Crystal & System & Theory & Remark & Result \\
\hline
Na-Ga codoped zincblende ZnO with 4.17% and 4.17% of the cations replaced, respectively & stress-free, one quasi-random Zn44Na2Ga2O48 cell & PBEsol & not checked against measurements & cell parameter a 4.563 Å \\
GaN (wurtzite), Zn content 25% and Sn content 25% of cation sites & stress-free, one quasi-random Ga24Zn12Sn12N48 cell & r2SCAN & not checked against measurements & cell parameter a 3.284 Å; c-axis length 5.330 Å \\